Simulation summary

- Sn2CaSb (P4/mmm), neutral Sn self-interstitial, calculated in a cell of 32 atoms: r2SCAN+SOC density of states N(E) averaged over approximately EF ± 0.4 eV 0.396 states/eV per atom
- ReMoS4 (Pm), nanosheet, 1L: r2SCAN+D3(BJ) cleavage energy 0.45 J/m2
- Cu8Se (I4/mmm), (100) surface, 11.7 Å film: hybrid DFT (HSE06) (remark: doubtful: it includes the strain energy of another functional's geometry) surface energy per unit area 1.02 J/m2
- Pt3Ge2 (Cmcm), Pt-site Sc (10-fold site), 1/18 substitution: HISS density of states N(E) averaged over approximately EF ± 0.4 eV 0.273 states/eV per atom
- CuIr4 (I4/m): SCAN+rVV10 calculated band gap 0.00 eV
- ZrAu6Ag (C2/m), neutral Zr-on-Ag antisite, 32-atom cell, from the pure elements: DFT-PBEsol formation enthalpy -1.40 eV
- B5N3PAs (Imm2): DFT (r2SCAN) a 2.863 Å, cell parameter along the b axis 2.874 Å, unit-cell parameter c 20.23 Å
- AlCuTi (11-20) surface (P-6m2), 6.3 Å slab: HSEsol WF 4.48 eV
- InNaCs2Br6 (Fm-3m), neutral Cs self-interstitial, 30-atom supercell, elemental reference states: MACE-MPA-0+D3(BJ) (machine-learned potential) formation enthalpy -0.79 eV
- NiAu7 (Fm-3m), neutral Ni vacancy, 32-atom cell, Ni-rich: DFT-PBEsol formation enthalpy 0.24 eV
- Ni8Sb (001) surface (I4/mmm), 5.4 Å slab: r2SCAN+rVV10 (remark: doubtful) density of states N(E) averaged over approximately EF ± 0.2 eV 1.069 states/eV per atom, spin polarisation in the vicinity of the Fermi level -73.37 %
- Ni4Ti3 (R-3): HISS density of states N(E) averaged over approximately EF ± 0.4 eV 0.459 states/eV per atom
- SnGa6Ag (P4/mmm), neutral Ga antisite on the Ag site, calculated in a cell of 32 atoms: DFT (r2SCAN) (remark: doubtful) density of states N(E) averaged over approximately EF ± 0.4 eV 0.348 states/eV per atom
- InCd3Ir2Sr4 (Cm): hybrid DFT (HSE06) ΔEf -0.30 eV atom⁻¹
- SnHgCu2S2Te2 (Fmm2), Hg-site Ag, 1/4 substitution: AM05 density of states N(E) averaged over approximately EF ± 0.4 eV 0.285 states/eV per atom
- GaIn5Se4S2 (P3m1), S-site Cl (site 2 of 2), 1/6 substitution: DFT (LDA) (remark: doubtful: it includes the strain energy of another functional's geometry) substitution energy E_sub 0.63 eV
- PbSr3NaB3N6 (R-3m): DFT-PBEsol bulk modulus B0 80 GPa
- GaPt9Mg2 (P4/mmm), neutral Mg-site vacancy, calculated in a cell of 24 atoms: DFT (r2SCAN) mean outward relaxation of the nearest neighbours around the defect -0.035 Å, maximum host-atom displacement 0.099 Å
- N2SI2 (P21/c): HSE06+D3(BJ) calculated minimum direct band gap 2.741 eV
- Ruddlesden-Popper Fe2Sr3O6 (I4/mmm): HSEsol (remark: not the ground state) maximum site-projected spin moment 3.989 Bohr magnetons
- Ga3In5P4As4 (P3m1): hybrid DFT (HSE06) (remark: doubtful: the result may owe much to the strain of another method's geometry) calculated maximum bandgap in the neighbourhood of the Fermi energy 0.858 eV, calculated energy gap between occupied and unoccupied states 0.858 eV
- B2 IrAl (Pm-3m): DFT (LDA) (remark: doubtful) density of states N(E) averaged over approximately EF ± 0.4 eV 0.379 states/eV per atom
- AlCu2Ni (I4/mmm): EAM (force field) (remark: doubtful: it relaxed to a cell whose proportions differ from the given one's by over 8%) volume 12.9 Å3/atom
- MoW7N8 (P2), neutral W-site vacancy (site 4 of 4), calculated in a cell of 32 atoms: hybrid DFT (HSE06) density of states N(E) averaged over approximately EF ± 0.4 eV 0.369 states/eV per atom
- Nb2NiSi2 (C2/m): DFT (r2SCAN) calculated band gap 0.00 eV
- CaCl2 (P42/mnm), (101) surface, 13.9 Å film: hybrid DFT (HSE06) valence band maximum below the vacuum level 8.17 eV
- SnGaMn (I4/mmm): DFT (r2SCAN) (remark: doubtful; without LO-TO splitting) top zone-centre optical mode 215 cm-1
- W3B2 (P4/mbm): DFT-PBEsol density of states N(E) averaged over approximately EF ± 0.2 eV 0.403 states/eV per atom, Voigt–Reuss–Hill shear modulus 191.2 GPa, Young's modulus (Voigt–Reuss–Hill average) 485.3 GPa, C11 602.6 GPa, C12 196.8 GPa, C13 250.9 GPa
- ZnBa2O3 (C2/c): WC calculated maximum bandgap in the neighbourhood of the Fermi energy 2.821 eV, calculated energy gap between occupied and unoccupied states 2.821 eV
- AlAg3 (C2/c): r2SCAN+SOC density of states N(E) averaged over approximately EF ± 0.4 eV 0.273 states/eV per atom
- Ca5Ga3 (Fmmm), neutral Ca vacancy (site 1 of 3), 32-atom cell, Ga-rich: DFT-PBEsol formation enthalpy 0.94 eV
- Ta3MoAs3P (Cm), neutral Ta vacancy (site 1 of 3), 24-atom cell, from the pure elements: SOGGA (remark: doubtful: it includes the strain energy of another functional's geometry) formation enthalpy 2.77 eV